Simulation summary

MoSSe (Se-Mo-S upward) sliding atop MoSSe (S-Mo-Se upward) from AbA BcB to AbA CaC stacking (biaxially strained by +2%, stacking written from the bottom layer up, anion sites capitalized) was studied in optB86b-vdW (remark: not checked against measurements; sensitive to the choice of valence shells), where its binding energy per area between adjacent layers equals 24.40 meV/Å^2, its E_barrier for interlayer sliding equals 16.28 meV per unit cell, its area-normalised energy barrier to interlayer sliding equals 1.737 meV/Å^2 and its maximum interlayer shear stress equals 464 MPa.

An O atom (bonded to 4 Zn at 1.87 to 1.96 Å) in amorphous Ga-Zn mixed oxide with a molar Ga-to-Zn ratio of 1:5 (quenched, defect-free, sample ID 6) was studied in r²SCAN with semicore states (remark: such values missed their lab check; a learned potential made the glass), where its electric quadrupole coupling constant C_Q of the O-17 nucleus equals -1.55 MHz.

silicon diffusion along the Σ=5 (001) twist boundary of face-centred cubic Ir was studied in RPBE (remark: the same calculation in r2SCAN missed its lab check; may depend on the cell's width), where its activation energy for migration of the Si interstitial or interstitialcy along [310] equals 2.22 eV and its activation energy for migration of the Si interstitial or interstitialcy along [-130] equals 2.22 eV.

A Zn atom (bonded to 4 O; 3.70 Å from the defect) at interstitial H (charge -1; as H on metal; nearest metals In at 1.8 Å, Zn at 1.9 Å, Ga at 2.3 Å, In at 2.6 Å and In at 3.5 Å) in amorphous mixed oxide of indium, gallium and zinc in the atomic proportions 2:3:1 was studied in r2SCAN (remark: not checked against measurements; a learned potential made the glass; usually not the lowest form at this charge; includes a lasting rearrangement of the glass; without the cell's charged background, about 0.2 eV higher per unit of positive charge; with the core hole its sign may differ), where its initial-state Zn 1s binding energy relative to the average for zinc in the defect-free film equals -0.01 eV and its defect-induced initial-state shift in the Zn 1s binding energy of the same atom equals -0.27 eV.